Calculated properties

## Ti$_{2}$Ni (Fd$\bar{3}$m, cubic)
r2SCAN+rVV10 results
E$_{f}$: -0.3 eV per atom
experimental value: formation enthalpy -80.8 kJ/mol (cubic, 298 K)

## Mg$_{5}$Cu (P$\bar{6}$2m, hexagonal)
TM results
remark: doubtful: it includes the strain energy of another functional's geometry
E$_{f}$: 0.1 eV per atom

## KPtF$_{6}$ (potassium hexafluoroplatinate(V)) (R$\bar{3}$, rhombohedral)
GGA-PBEsol results
E$_{f}$: -1.8 eV per atom

## Cd2Hg2S3Se (Pm)
HSE results
E$_{f}$: -0.5 eV per atom